Relaxed structures from a DFT study of these cases:
- a 2-atom Mg cluster on Ag(111)
- a single Mg adatom on Ag(111)
- a 3-atom Mg cluster on Ag(111)
- a 4-atom Mg cluster on Ag(111)
- a 5-atom Mg cluster on Ag(111)
- a 6-atom Mg cluster on Ag(111)

They can include metastable forms and reference structures, such as a clean host or a free molecule. Learned potentials proposed many of the starting structures, and made any amorphous part.

A slab (Ag64Mg5), relaxed in RPBE with the first 32 atoms held:
69
Lattice="11.9102 0 0 5.9551 10.3145 0 0 0 26.4407" pbc="T T F"
Ag 1.488 0.859 2.066
Ag 4.466 0.859 2.066
Ag 7.444 0.859 2.066
Ag 10.421 0.859 2.066
Ag 2.978 3.438 2.066
Ag 5.955 3.438 2.066
Ag 8.933 3.438 2.066
Ag 11.911 3.438 2.066
Ag 4.466 6.017 2.066
Ag 7.444 6.017 2.066
Ag 10.421 6.017 2.066
Ag 13.399 6.017 2.066
Ag 5.955 8.595 2.066
Ag 8.933 8.595 2.066
Ag 11.911 8.595 2.066
Ag 14.887 8.595 2.066
Ag 2.978 1.719 4.497
Ag 5.955 1.719 4.497
Ag 8.933 1.719 4.497
Ag 11.911 1.719 4.497
Ag 4.466 4.298 4.497
Ag 7.444 4.298 4.497
Ag 10.421 4.298 4.497
Ag 13.399 4.298 4.497
Ag 5.955 6.877 4.497
Ag 8.933 6.877 4.497
Ag 11.911 6.877 4.497
Ag 14.887 6.877 4.497
Ag 7.444 9.455 4.497
Ag 10.421 9.455 4.497
Ag 13.399 9.455 4.497
Ag 16.377 9.455 4.497
Ag 2.981 0.001 6.867
Ag 8.934 0.004 6.881
Ag 4.46 2.586 6.896
Ag 7.433 2.572 6.872
Ag 10.427 2.569 6.902
Ag 13.389 2.589 6.885
Ag 2.983 5.158 6.912
Ag 5.96 5.156 6.881
Ag 8.927 5.167 6.902
Ag 11.91 5.157 6.884
Ag 4.477 7.742 6.937
Ag 7.438 7.743 6.886
Ag 10.426 7.722 6.885
Ag 13.402 7.741 6.912
Ag 5.959 10.305 6.886
Ag 11.914 10.304 6.896
Ag 1.536 0.849 9.28
Ag 7.422 0.829 9.321
Ag 10.431 0.783 9.313
Ag 4.476 0.865 9.299
Ag 2.967 3.43 9.35
Ag 5.918 3.434 9.32
Ag 8.907 3.423 9.273
Ag 11.942 3.467 9.345
Ag 10.463 6.029 9.345
Ag 13.409 6.022 9.334
Ag 7.383 6.063 9.314
Ag 8.947 8.641 9.281
Ag 11.898 8.59 9.35
Ag 4.464 6.009 9.35
Ag 5.985 8.612 9.411
Ag 14.88 8.598 9.351
Mg 12.047 1.63 11.513
Mg 8.924 7.037 11.513
Mg 8.938 1.603 11.571
Mg 7.347 4.358 11.571
Mg 10.507 4.346 11.684

A slab (Ag64Mg5), relaxed in PBEsol with the first 32 atoms held:
69
Lattice="11.467 0 0 5.7335 9.9307 0 0 0 25.4569" pbc="T T F"
Ag 1.433 0.827 1.989
Ag 4.3 0.827 1.989
Ag 7.167 0.827 1.989
Ag 10.034 0.827 1.989
Ag 2.867 3.31 1.989
Ag 5.734 3.31 1.989
Ag 8.601 3.31 1.989
Ag 11.467 3.31 1.989
Ag 4.3 5.793 1.989
Ag 7.167 5.793 1.989
Ag 10.034 5.793 1.989
Ag 12.901 5.793 1.989
Ag 5.734 8.275 1.989
Ag 8.601 8.275 1.989
Ag 11.467 8.275 1.989
Ag 14.333 8.275 1.989
Ag 2.867 1.655 4.33
Ag 5.734 1.655 4.33
Ag 8.601 1.655 4.33
Ag 11.467 1.655 4.33
Ag 4.3 4.138 4.33
Ag 7.167 4.138 4.33
Ag 10.034 4.138 4.33
Ag 12.901 4.138 4.33
Ag 5.734 6.621 4.33
Ag 8.601 6.621 4.33
Ag 11.467 6.621 4.33
Ag 14.333 6.621 4.33
Ag 7.167 9.103 4.33
Ag 10.034 9.103 4.33
Ag 12.9 9.103 4.33
Ag 15.767 9.103 4.33
Ag 2.874 0.004 6.597
Ag 8.599 0 6.625
Ag 4.287 2.486 6.638
Ag 7.156 2.476 6.614
Ag 10.036 2.474 6.647
Ag 12.891 2.495 6.627
Ag 5.732 4.963 6.624
Ag 8.594 4.971 6.646
Ag 11.464 4.964 6.634
Ag 10.04 7.433 6.627
Ag 7.158 7.455 6.628
Ag 5.736 9.919 6.628
Ag 11.463 9.918 6.638
Ag 2.87 4.966 6.66
Ag 12.903 7.45 6.66
Ag 4.308 7.452 6.684
Ag 1.484 0.816 8.899
Ag 7.134 0.795 8.945
Ag 10.041 0.759 8.948
Ag 5.689 3.297 8.944
Ag 8.566 3.291 8.93
Ag 7.111 5.832 8.947
Ag 8.617 8.326 8.898
Ag 4.307 0.831 8.954
Ag 2.852 3.304 8.997
Ag 11.488 3.322 8.988
Ag 4.295 5.784 8.999
Ag 10.053 5.807 8.988
Ag 12.899 5.792 8.984
Ag 11.456 8.266 8.997
Ag 14.324 8.275 8.999
Ag 5.759 8.289 9.064
Mg 8.574 1.481 11.146
Mg 11.64 1.488 11.092
Mg 6.997 4.205 11.147
Mg 8.531 6.859 11.092
Mg 10.108 4.185 11.247

A slab (Ag64Mg5), relaxed in RPBE with the first 32 atoms held:
69
Lattice="11.9102 0 0 5.9551 10.3145 0 0 0 26.4407" pbc="T T F"
Ag 1.488 0.859 2.066
Ag 4.466 0.859 2.066
Ag 7.444 0.859 2.066
Ag 10.421 0.859 2.066
Ag 2.978 3.438 2.066
Ag 5.955 3.438 2.066
Ag 8.933 3.438 2.066
Ag 11.911 3.438 2.066
Ag 4.466 6.017 2.066
Ag 7.444 6.017 2.066
Ag 10.421 6.017 2.066
Ag 13.399 6.017 2.066
Ag 5.955 8.595 2.066
Ag 8.933 8.595 2.066
Ag 11.911 8.595 2.066
Ag 14.887 8.595 2.066
Ag 2.978 1.719 4.497
Ag 5.955 1.719 4.497
Ag 8.933 1.719 4.497
Ag 11.911 1.719 4.497
Ag 4.466 4.298 4.497
Ag 7.444 4.298 4.497
Ag 10.421 4.298 4.497
Ag 13.399 4.298 4.497
Ag 5.955 6.877 4.497
Ag 8.933 6.877 4.497
Ag 11.911 6.877 4.497
Ag 14.887 6.877 4.497
Ag 7.444 9.455 4.497
Ag 10.421 9.455 4.497
Ag 13.399 9.455 4.497
Ag 16.377 9.455 4.497
Ag 2.967 0.008 6.889
Ag 8.926 0.006 6.9
Ag 4.454 2.584 6.889
Ag 7.436 2.572 6.877
Ag 10.429 2.577 6.874
Ag 13.39 2.584 6.904
Ag 2.988 5.161 6.895
Ag 5.961 5.161 6.893
Ag 8.929 5.16 6.88
Ag 11.916 5.152 6.875
Ag 7.444 7.728 6.893
Ag 10.423 7.746 6.878
Ag 13.39 7.739 6.9
Ag 16.372 7.738 6.916
Ag 5.958 10.303 6.894
Ag 11.913 10.313 6.918
Ag 10.433 0.82 9.309
Ag 1.476 0.865 9.344
Ag 4.459 0.864 9.303
Ag 2.967 3.447 9.345
Ag 5.915 3.426 9.304
Ag 8.925 3.425 9.265
Ag 4.473 6.006 9.349
Ag 10.429 6.03 9.265
Ag 13.44 6.027 9.309
Ag 5.968 8.595 9.349
Ag 8.923 8.637 9.305
Ag 14.885 8.597 9.307
Ag 7.449 0.873 9.372
Ag 11.921 3.432 9.368
Ag 7.426 6.027 9.368
Ag 11.901 8.585 9.372
Mg 10.301 2.464 11.555
Mg 7.399 4.144 11.554
Mg 11.949 5.318 11.556
Mg 9.044 6.992 11.554
Mg 9.673 4.729 13.474

A slab (Ag64Mg5), relaxed in PBEsol with the first 32 atoms held:
69
Lattice="11.467 0 0 5.7335 9.9307 0 0 0 25.4569" pbc="T T F"
Ag 1.433 0.827 1.989
Ag 4.3 0.827 1.989
Ag 7.167 0.827 1.989
Ag 10.034 0.827 1.989
Ag 2.867 3.31 1.989
Ag 5.734 3.31 1.989
Ag 8.601 3.31 1.989
Ag 11.467 3.31 1.989
Ag 4.3 5.793 1.989
Ag 7.167 5.793 1.989
Ag 10.034 5.793 1.989
Ag 12.901 5.793 1.989
Ag 5.734 8.275 1.989
Ag 8.601 8.275 1.989
Ag 11.467 8.275 1.989
Ag 14.333 8.275 1.989
Ag 2.867 1.655 4.33
Ag 5.734 1.655 4.33
Ag 8.601 1.655 4.33
Ag 11.467 1.655 4.33
Ag 4.3 4.138 4.33
Ag 7.167 4.138 4.33
Ag 10.034 4.138 4.33
Ag 12.901 4.138 4.33
Ag 5.734 6.621 4.33
Ag 8.601 6.621 4.33
Ag 11.467 6.621 4.33
Ag 14.333 6.621 4.33
Ag 7.167 9.103 4.33
Ag 10.034 9.103 4.33
Ag 12.9 9.103 4.33
Ag 15.767 9.103 4.33
Ag 2.857 0.012 6.632
Ag 8.59 0.005 6.646
Ag 4.285 2.485 6.632
Ag 7.161 2.477 6.629
Ag 10.038 2.483 6.626
Ag 2.877 4.966 6.639
Ag 5.74 4.971 6.64
Ag 8.598 4.967 6.634
Ag 11.468 4.961 6.626
Ag 7.165 7.44 6.64
Ag 10.035 7.456 6.628
Ag 12.89 7.454 6.646
Ag 5.738 9.921 6.639
Ag 5.731 0.001 6.666
Ag 12.89 2.488 6.651
Ag 15.763 7.45 6.662
Ag 10.041 0.783 8.942
Ag 5.686 3.295 8.936
Ag 8.589 3.299 8.94
Ag 10.037 5.809 8.94
Ag 12.943 5.809 8.942
Ag 8.59 8.325 8.936
Ag 1.416 0.839 8.99
Ag 4.289 0.834 8.961
Ag 7.168 0.837 9.018
Ag 2.848 3.32 8.991
Ag 11.469 3.309 9.013
Ag 4.312 5.786 8.995
Ag 7.154 5.801 9.011
Ag 5.746 8.269 8.994
Ag 11.459 8.27 9.018
Ag 14.331 8.277 8.967
Mg 7.061 3.986 11.149
Mg 8.681 6.79 11.149
Mg 9.926 2.327 11.152
Mg 11.548 5.135 11.152
Mg 9.302 4.561 13.043

A slab (Ag64Mg6), relaxed in r2SCAN+rVV10 with the first 32 atoms held:
70
Lattice="11.5315 0 0 5.7657 9.9866 0 0 0 25.6" pbc="T T F"
Ag 1.441 0.832 2
Ag 4.324 0.832 2
Ag 7.207 0.832 2
Ag 10.09 0.832 2
Ag 2.883 3.329 2
Ag 5.766 3.329 2
Ag 8.649 3.329 2
Ag 11.532 3.329 2
Ag 4.324 5.826 2
Ag 7.207 5.826 2
Ag 10.09 5.826 2
Ag 12.973 5.826 2
Ag 5.766 8.322 2
Ag 8.649 8.322 2
Ag 11.532 8.322 2
Ag 14.414 8.322 2
Ag 2.883 1.664 4.354
Ag 5.766 1.664 4.354
Ag 8.649 1.664 4.354
Ag 11.532 1.664 4.354
Ag 4.324 4.161 4.354
Ag 7.207 4.161 4.354
Ag 10.09 4.161 4.354
Ag 12.973 4.161 4.354
Ag 5.766 6.658 4.354
Ag 8.649 6.658 4.354
Ag 11.532 6.658 4.354
Ag 14.414 6.658 4.354
Ag 7.207 9.154 4.354
Ag 10.09 9.154 4.354
Ag 12.973 9.154 4.354
Ag 15.856 9.154 4.354
Ag 4.33 2.5 6.625
Ag 0.011 0.006 6.719
Ag 2.875 0.003 6.675
Ag 5.787 0.003 6.674
Ag 8.652 0.006 6.718
Ag 1.441 2.488 6.675
Ag 7.222 2.489 6.673
Ag 10.097 2.505 6.676
Ag 2.896 5.01 6.674
Ag 5.767 5.01 6.673
Ag 8.646 4.992 6.685
Ag 11.549 4.992 6.686
Ag 4.332 7.49 6.718
Ag 7.218 7.492 6.676
Ag 10.098 7.506 6.686
Ag 12.977 7.492 6.677
Ag 4.335 0.878 8.959
Ag 2.929 3.315 8.959
Ag 5.74 3.314 8.957
Ag 8.654 3.286 9.033
Ag 11.549 3.286 9.033
Ag 10.102 5.832 8.998
Ag 7.173 5.852 9.033
Ag 13.033 5.854 9.036
Ag 8.621 8.359 9.034
Ag 11.586 8.36 9.036
Ag 1.47 0.849 9.118
Ag 7.205 0.85 9.11
Ag 10.103 0.833 9.066
Ag 4.338 5.815 9.11
Ag 5.773 8.333 9.066
Ag 14.435 8.334 9.067
Mg 7.013 4.048 11.164
Mg 13.187 4.051 11.166
Mg 10.103 9.395 11.166
Mg 10.102 4.013 11.3
Mg 8.526 6.742 11.3
Mg 11.678 6.742 11.301

A slab (Ag64Mg6), relaxed in r2SCAN+rVV10 with the first 32 atoms held:
70
Lattice="11.5315 0 0 5.7657 9.9866 0 0 0 25.6" pbc="T T F"
Ag 1.441 0.832 2
Ag 4.324 0.832 2
Ag 7.207 0.832 2
Ag 10.09 0.832 2
Ag 2.883 3.329 2
Ag 5.766 3.329 2
Ag 8.649 3.329 2
Ag 11.532 3.329 2
Ag 4.324 5.826 2
Ag 7.207 5.826 2
Ag 10.09 5.826 2
Ag 12.973 5.826 2
Ag 5.766 8.322 2
Ag 8.649 8.322 2
Ag 11.532 8.322 2
Ag 14.414 8.322 2
Ag 2.883 1.664 4.354
Ag 5.766 1.664 4.354
Ag 8.649 1.664 4.354
Ag 11.532 1.664 4.354
Ag 4.324 4.161 4.354
Ag 7.207 4.161 4.354
Ag 10.09 4.161 4.354
Ag 12.973 4.161 4.354
Ag 5.766 6.658 4.354
Ag 8.649 6.658 4.354
Ag 11.532 6.658 4.354
Ag 14.414 6.658 4.354
Ag 7.207 9.154 4.354
Ag 10.09 9.154 4.354
Ag 12.973 9.154 4.354
Ag 15.856 9.154 4.354
Ag 7.199 7.476 6.644
Ag 5.783 0.004 6.693
Ag 8.666 0.003 6.693
Ag 1.452 2.486 6.703
Ag 4.321 2.504 6.677
Ag 7.211 2.508 6.669
Ag 10.096 2.501 6.677
Ag 2.883 4.979 6.727
Ag 5.756 5.001 6.684
Ag 8.658 4.991 6.693
Ag 11.54 5 6.69
Ag 10.11 7.484 6.655
Ag 12.982 7.496 6.691
Ag 15.84 7.489 6.68
Ag 5.783 9.986 6.676
Ag 8.662 9.978 6.652
Ag 8.617 8.252 8.941
Ag 1.521 0.769 9.043
Ag 4.313 0.862 8.99
Ag 7.234 0.871 9.029
Ag 10.163 0.858 9.025
Ag 5.759 3.375 9.013
Ag 11.558 3.379 9.025
Ag 7.205 5.806 9.027
Ag 5.793 8.285 8.996
Ag 11.502 8.3 9.045
Ag 2.878 3.319 9.138
Ag 8.671 3.355 9.05
Ag 4.324 5.841 9.077
Ag 10.096 5.836 9.05
Ag 12.982 5.845 9.069
Ag 14.411 8.313 9.076
Mg 5.603 1.788 11.233
Mg 11.843 1.764 11.203
Mg 16.004 8.996 11.247
Mg 9.742 9.166 11.158
Mg 8.727 1.694 11.326
Mg 12.863 9.009 11.326

A slab (Ag64Mg6), relaxed in r2SCAN+rVV10 with the first 32 atoms held:
70
Lattice="11.5315 0 0 5.7657 9.9866 0 0 0 25.6" pbc="T T F"
Ag 1.441 0.832 2
Ag 4.324 0.832 2
Ag 7.207 0.832 2
Ag 10.09 0.832 2
Ag 2.883 3.329 2
Ag 5.766 3.329 2
Ag 8.649 3.329 2
Ag 11.532 3.329 2
Ag 4.324 5.826 2
Ag 7.207 5.826 2
Ag 10.09 5.826 2
Ag 12.973 5.826 2
Ag 5.766 8.322 2
Ag 8.649 8.322 2
Ag 11.532 8.322 2
Ag 14.414 8.322 2
Ag 2.883 1.664 4.354
Ag 5.766 1.664 4.354
Ag 8.649 1.664 4.354
Ag 11.532 1.664 4.354
Ag 4.324 4.161 4.354
Ag 7.207 4.161 4.354
Ag 10.09 4.161 4.354
Ag 12.973 4.161 4.354
Ag 5.766 6.658 4.354
Ag 8.649 6.658 4.354
Ag 11.532 6.658 4.354
Ag 14.414 6.658 4.354
Ag 7.207 9.154 4.354
Ag 10.09 9.154 4.354
Ag 12.973 9.154 4.354
Ag 15.856 9.154 4.354
Ag 12.974 7.475 6.639
Ag 2.877 0.007 6.68
Ag 5.766 0.005 6.68
Ag 8.651 0.005 6.686
Ag 11.533 0.008 6.69
Ag 1.447 2.504 6.728
Ag 4.334 2.489 6.674
Ag 7.211 2.493 6.662
Ag 10.09 2.487 6.67
Ag 2.909 4.974 6.677
Ag 5.765 5.019 6.674
Ag 8.653 5.025 6.669
Ag 11.508 4.979 6.676
Ag 7.201 7.511 6.683
Ag 10.093 7.493 6.672
Ag 15.853 7.49 6.674
Ag 12.981 5.724 8.949
Ag 4.285 0.826 9.038
Ag 5.784 3.399 8.968
Ag 8.657 3.409 8.95
Ag 7.209 5.862 9.023
Ag 8.632 8.318 9.037
Ag 11.555 8.297 8.986
Ag 14.387 8.289 8.986
Ag 1.436 0.82 9.081
Ag 7.196 0.843 9.078
Ag 10.111 0.849 9.06
Ag 2.924 3.307 9.093
Ag 11.513 3.316 9.074
Ag 4.312 5.846 9.098
Ag 10.113 5.856 9.097
Ag 5.759 8.327 9.058
Mg 5.457 2.005 11.216
Mg 8.767 2.021 11.209
Mg 12.952 7.2 11.165
Mg 10.211 9.016 11.229
Mg 15.649 9.071 11.244
Mg 12.908 9.839 12.443

A slab (Ag64Mg6), relaxed in r2SCAN+rVV10 with the first 32 atoms held:
70
Lattice="11.5315 0 0 5.7657 9.9866 0 0 0 25.6" pbc="T T F"
Ag 1.441 0.832 2
Ag 4.324 0.832 2
Ag 7.207 0.832 2
Ag 10.09 0.832 2
Ag 2.883 3.329 2
Ag 5.766 3.329 2
Ag 8.649 3.329 2
Ag 11.532 3.329 2
Ag 4.324 5.826 2
Ag 7.207 5.826 2
Ag 10.09 5.826 2
Ag 12.973 5.826 2
Ag 5.766 8.322 2
Ag 8.649 8.322 2
Ag 11.532 8.322 2
Ag 14.414 8.322 2
Ag 2.883 1.664 4.354
Ag 5.766 1.664 4.354
Ag 8.649 1.664 4.354
Ag 11.532 1.664 4.354
Ag 4.324 4.161 4.354
Ag 7.207 4.161 4.354
Ag 10.09 4.161 4.354
Ag 12.973 4.161 4.354
Ag 5.766 6.658 4.354
Ag 8.649 6.658 4.354
Ag 11.532 6.658 4.354
Ag 14.414 6.658 4.354
Ag 7.207 9.154 4.354
Ag 10.09 9.154 4.354
Ag 12.973 9.154 4.354
Ag 15.856 9.154 4.354
Ag 1.453 2.503 6.648
Ag 0.005 0.002 6.683
Ag 5.768 0.001 6.66
Ag 8.662 0.007 6.67
Ag 4.334 2.492 6.699
Ag 7.217 2.5 6.676
Ag 10.094 2.5 6.682
Ag 5.764 4.993 6.693
Ag 8.64 4.99 6.689
Ag 11.539 5.017 6.681
Ag 14.417 5.003 6.699
Ag 4.334 7.497 6.677
Ag 7.201 7.484 6.69
Ag 10.056 7.468 6.676
Ag 12.976 7.489 6.66
Ag 8.675 9.981 6.68
Ag 11.449 8.272 8.949
Ag 7.191 0.8 8.99
Ag 1.509 0.875 8.963
Ag 2.914 3.347 9.028
Ag 11.602 3.358 8.967
Ag 14.377 8.322 8.99
Ag 4.356 0.827 9.095
Ag 10.094 0.837 9.084
Ag 5.762 3.341 9.059
Ag 8.634 3.356 9.051
Ag 4.332 5.822 9.062
Ag 7.201 5.823 9.08
Ag 10.088 5.791 9.077
Ag 12.983 5.851 9.094
Ag 5.786 8.303 9.054
Ag 8.624 8.334 9.073
Mg 0.39 0.016 11.217
Mg 7.19 2.298 11.243
Mg 10.27 2.869 11.218
Mg 15.68 7.599 11.246
Mg 12.723 9.012 11.17
Mg 9.232 0.355 12.47

A slab (Ag64Mg6), relaxed in RPBE with the first 32 atoms held:
70
Lattice="11.9102 0 0 5.9551 10.3145 0 0 0 26.4407" pbc="T T F"
Ag 1.488 0.859 2.066
Ag 4.466 0.859 2.066
Ag 7.444 0.859 2.066
Ag 10.421 0.859 2.066
Ag 2.978 3.438 2.066
Ag 5.955 3.438 2.066
Ag 8.933 3.438 2.066
Ag 11.911 3.438 2.066
Ag 4.466 6.017 2.066
Ag 7.444 6.017 2.066
Ag 10.421 6.017 2.066
Ag 13.399 6.017 2.066
Ag 5.955 8.595 2.066
Ag 8.933 8.595 2.066
Ag 11.911 8.595 2.066
Ag 14.887 8.595 2.066
Ag 2.978 1.719 4.497
Ag 5.955 1.719 4.497
Ag 8.933 1.719 4.497
Ag 11.911 1.719 4.497
Ag 4.466 4.298 4.497
Ag 7.444 4.298 4.497
Ag 10.421 4.298 4.497
Ag 13.399 4.298 4.497
Ag 5.955 6.877 4.497
Ag 8.933 6.877 4.497
Ag 11.911 6.877 4.497
Ag 14.887 6.877 4.497
Ag 7.444 9.455 4.497
Ag 10.421 9.455 4.497
Ag 13.399 9.455 4.497
Ag 16.377 9.455 4.497
Ag 0.007 0.004 6.929
Ag 2.967 0 6.891
Ag 5.966 -0.001 6.891
Ag 8.926 0.003 6.929
Ag 1.483 2.569 6.891
Ag 4.466 2.578 6.864
Ag 7.449 2.569 6.891
Ag 10.421 2.584 6.882
Ag 8.92 5.15 6.895
Ag 11.922 5.15 6.895
Ag 2.983 5.166 6.891
Ag 5.949 5.166 6.891
Ag 4.466 7.727 6.929
Ag 7.449 7.733 6.883
Ag 13.393 7.732 6.883
Ag 10.421 7.75 6.896
Ag 4.466 0.894 9.284
Ag 3.008 3.421 9.284
Ag 5.924 3.42 9.283
Ag 8.937 3.378 9.323
Ag 11.905 3.378 9.323
Ag 10.421 6.016 9.273
Ag 7.394 6.05 9.323
Ag 13.449 6.05 9.324
Ag 8.878 8.621 9.324
Ag 11.964 8.621 9.324
Ag 10.421 0.849 9.351
Ag 1.509 0.872 9.411
Ag 7.424 0.871 9.411
Ag 4.466 5.993 9.411
Ag 5.946 8.6 9.351
Ag 14.896 8.6 9.351
Mg 7.319 4.226 11.505
Mg 13.521 4.225 11.506
Mg 10.421 9.597 11.506
Mg 10.42 4.179 11.64
Mg 8.83 6.933 11.64
Mg 12.011 6.934 11.641

A slab (Ag64Mg6), relaxed in PBEsol with the first 32 atoms held:
70
Lattice="11.467 0 0 5.7335 9.9307 0 0 0 25.4569" pbc="T T F"
Ag 1.433 0.827 1.989
Ag 4.3 0.827 1.989
Ag 7.167 0.827 1.989
Ag 10.034 0.827 1.989
Ag 2.867 3.31 1.989
Ag 5.734 3.31 1.989
Ag 8.601 3.31 1.989
Ag 11.467 3.31 1.989
Ag 4.3 5.793 1.989
Ag 7.167 5.793 1.989
Ag 10.034 5.793 1.989
Ag 12.901 5.793 1.989
Ag 5.734 8.275 1.989
Ag 8.601 8.275 1.989
Ag 11.467 8.275 1.989
Ag 14.333 8.275 1.989
Ag 2.867 1.655 4.33
Ag 5.734 1.655 4.33
Ag 8.601 1.655 4.33
Ag 11.467 1.655 4.33
Ag 4.3 4.138 4.33
Ag 7.167 4.138 4.33
Ag 10.034 4.138 4.33
Ag 12.901 4.138 4.33
Ag 5.734 6.621 4.33
Ag 8.601 6.621 4.33
Ag 11.467 6.621 4.33
Ag 14.333 6.621 4.33
Ag 7.167 9.103 4.33
Ag 10.034 9.103 4.33
Ag 12.9 9.103 4.33
Ag 15.767 9.103 4.33
Ag 2.859 0.003 6.634
Ag 5.754 0.003 6.633
Ag 1.433 2.474 6.634
Ag 4.306 2.486 6.585
Ag 7.182 2.475 6.632
Ag 10.041 2.491 6.635
Ag 2.88 4.982 6.633
Ag 5.734 4.982 6.632
Ag 8.598 4.964 6.645
Ag 11.485 4.964 6.646
Ag 7.178 7.45 6.636
Ag 10.042 7.464 6.646
Ag 12.904 7.45 6.636
Ag 0.011 0.006 6.678
Ag 8.604 0.006 6.677
Ag 4.307 7.448 6.677
Ag 4.311 0.874 8.897
Ag 2.912 3.297 8.896
Ag 5.708 3.296 8.894
Ag 10.045 5.8 8.935
Ag 7.165 0.845 9.047
Ag 10.047 0.829 9.003
Ag 8.606 3.268 8.97
Ag 11.485 3.268 8.971
Ag 4.314 5.782 9.047
Ag 7.133 5.819 8.97
Ag 12.96 5.821 8.973
Ag 5.741 8.286 9.003
Ag 8.572 8.312 8.971
Ag 11.521 8.313 8.973
Ag 14.354 8.287 9.004
Ag 1.462 0.844 9.055
Mg 6.974 4.025 11.089
Mg 13.113 4.028 11.091
Mg 10.047 9.342 11.092
Mg 10.045 3.99 11.225
Mg 8.479 6.705 11.224
Mg 11.613 6.704 11.226

A slab (Ag64Mg6), relaxed in RPBE with the first 32 atoms held:
70
Lattice="11.9102 0 0 5.9551 10.3145 0 0 0 26.4407" pbc="T T F"
Ag 1.488 0.859 2.066
Ag 4.466 0.859 2.066
Ag 7.444 0.859 2.066
Ag 10.421 0.859 2.066
Ag 2.978 3.438 2.066
Ag 5.955 3.438 2.066
Ag 8.933 3.438 2.066
Ag 11.911 3.438 2.066
Ag 4.466 6.017 2.066
Ag 7.444 6.017 2.066
Ag 10.421 6.017 2.066
Ag 13.399 6.017 2.066
Ag 5.955 8.595 2.066
Ag 8.933 8.595 2.066
Ag 11.911 8.595 2.066
Ag 14.887 8.595 2.066
Ag 2.978 1.719 4.497
Ag 5.955 1.719 4.497
Ag 8.933 1.719 4.497
Ag 11.911 1.719 4.497
Ag 4.466 4.298 4.497
Ag 7.444 4.298 4.497
Ag 10.421 4.298 4.497
Ag 13.399 4.298 4.497
Ag 5.955 6.877 4.497
Ag 8.933 6.877 4.497
Ag 11.911 6.877 4.497
Ag 14.887 6.877 4.497
Ag 7.444 9.455 4.497
Ag 10.421 9.455 4.497
Ag 13.399 9.455 4.497
Ag 16.377 9.455 4.497
Ag 13.399 7.712 6.841
Ag 2.974 0.005 6.901
Ag 5.949 0.005 6.885
Ag 8.938 0.005 6.889
Ag 11.908 0.006 6.908
Ag 4.476 2.569 6.892
Ag 7.445 2.579 6.884
Ag 10.414 2.568 6.892
Ag 13.401 2.587 6.941
Ag 2.997 5.139 6.9
Ag 11.89 5.142 6.899
Ag 5.952 5.176 6.897
Ag 8.936 5.178 6.896
Ag 4.47 7.731 6.881
Ag 10.416 7.733 6.88
Ag 7.439 7.761 6.913
Ag 14.866 8.549 9.239
Ag 11.932 8.556 9.236
Ag 4.425 0.858 9.35
Ag 5.964 3.505 9.286
Ag 8.935 3.509 9.282
Ag 13.402 5.914 9.274
Ag 7.444 6.057 9.313
Ag 1.483 0.842 9.365
Ag 7.435 0.844 9.351
Ag 10.448 0.869 9.367
Ag 3.015 3.417 9.381
Ag 11.883 3.422 9.368
Ag 4.449 6.036 9.392
Ag 10.443 6.045 9.395
Ag 5.944 8.602 9.384
Ag 8.927 8.597 9.372
Mg 13.387 7.558 11.482
Mg 5.765 1.978 11.559
Mg 9.019 1.979 11.557
Mg 10.668 9.339 11.568
Mg 16.081 9.364 11.581
Mg 13.361 10.15 12.973

A slab (Ag64Mg6), relaxed in PBEsol with the first 32 atoms held:
70
Lattice="11.467 0 0 5.7335 9.9307 0 0 0 25.4569" pbc="T T F"
Ag 1.433 0.827 1.989
Ag 4.3 0.827 1.989
Ag 7.167 0.827 1.989
Ag 10.034 0.827 1.989
Ag 2.867 3.31 1.989
Ag 5.734 3.31 1.989
Ag 8.601 3.31 1.989
Ag 11.467 3.31 1.989
Ag 4.3 5.793 1.989
Ag 7.167 5.793 1.989
Ag 10.034 5.793 1.989
Ag 12.901 5.793 1.989
Ag 5.734 8.275 1.989
Ag 8.601 8.275 1.989
Ag 11.467 8.275 1.989
Ag 14.333 8.275 1.989
Ag 2.867 1.655 4.33
Ag 5.734 1.655 4.33
Ag 8.601 1.655 4.33
Ag 11.467 1.655 4.33
Ag 4.3 4.138 4.33
Ag 7.167 4.138 4.33
Ag 10.034 4.138 4.33
Ag 12.901 4.138 4.33
Ag 5.734 6.621 4.33
Ag 8.601 6.621 4.33
Ag 11.467 6.621 4.33
Ag 14.333 6.621 4.33
Ag 7.167 9.103 4.33
Ag 10.034 9.103 4.33
Ag 12.9 9.103 4.33
Ag 15.767 9.103 4.33
Ag 0.005 0.005 6.648
Ag 2.861 0.005 6.649
Ag 5.732 0.005 6.645
Ag 8.6 0.004 6.644
Ag 4.303 2.473 6.636
Ag 7.167 2.484 6.623
Ag 10.03 2.473 6.636
Ag 2.892 4.946 6.64
Ag 11.441 4.947 6.641
Ag 5.73 4.993 6.635
Ag 8.603 4.994 6.636
Ag 10.037 7.449 6.638
Ag 12.9 7.431 6.602
Ag 15.763 7.448 6.637
Ag 7.167 7.467 6.643
Ag 12.9 2.487 6.693
Ag 5.736 3.385 8.905
Ag 8.596 3.387 8.908
Ag 12.901 5.689 8.891
Ag 11.495 8.252 8.934
Ag 14.306 8.25 8.934
Ag 1.431 0.811 9.037
Ag 4.269 0.825 8.991
Ag 10.06 0.825 8.988
Ag 7.166 0.854 9.018
Ag 2.895 3.287 9.033
Ag 11.437 3.288 9.031
Ag 4.279 5.817 9.046
Ag 7.166 5.825 8.969
Ag 10.055 5.82 9.049
Ag 5.741 8.269 8.989
Ag 8.59 8.27 8.991
Mg 5.493 1.993 11.143
Mg 8.825 1.984 11.14
Mg 12.9 7.141 11.095
Mg 10.162 8.969 11.165
Mg 15.636 8.969 11.165
Mg 12.894 9.77 12.378
